[SOGGA] Br2CdCl2Rb2 (I4/mmm): single-crystal elastic constant C33 = 35.11 GPa, single-crystal elastic constant C44 = 4.20 GPa, Poisson's ratio (Voigt–Reuss–Hill average) = 0.326, aggregate compressional wave velocity VP = 2.849 km/s, polycrystalline shear wave velocity = 1.446 km/s, θD^el = 151.5 K
[PBEsol] Ni6SnTa (P4/mmm): single-crystal elastic constant C33 = 295.4 GPa, single-crystal elastic constant C44 = 111.5 GPa, Poisson's ratio (Voigt–Reuss–Hill average) = 0.306, aggregate compressional wave velocity VP = 5.519 km/s, polycrystalline shear wave velocity = 2.918 km/s, θD^el = 422.2 K
[r²SCAN] Cd2NSnY (P4/mmm): single-crystal elastic constant C33 = 190.9 GPa, single-crystal elastic constant C44 = 46.97 GPa, isotropically averaged Drude plasma energy = 3.562 eV, Drude plasma frequency for light polarized in the basal plane = 3.776 eV, Drude plasma energy ħω_p along the c axis = 3.089 eV, product of resistivity and electron mean free path, averaged over directions = 30.06 10⁻¹⁶ Ω m²
[HSE06] CdCl6KSb (P312): single-crystal elastic constant C33 = 13.33 GPa, single-crystal elastic constant C44 = 5.42 GPa, Poisson's ratio (Voigt–Reuss–Hill average) = 0.331, aggregate compressional wave velocity VP = 2.781 km/s, polycrystalline shear wave velocity = 1.397 km/s, θD^el = 147.2 K